Calculated properties

| formula | symmetry | system | theory | remark | result |
|---|---|---|---|---|---|
| GaInN4ScY | Pmm2 | - | SCAN | doubtful: it includes the strain energy of another functional's geometry | formation energy referenced to the Pmmm phases of Y2ScInN4 and Ga2ScInN4 -18.27 meV per atom |
| zinc-blende mercury sulfide | - | (110) surface, 8.4 Å thick | GGA-PBEsol | - | mean nearest-neighbour distance 2.480 Å; film thickness (nucleus to nucleus) 6.614 Å; separation of the closest pair of atoms 2.477 Å |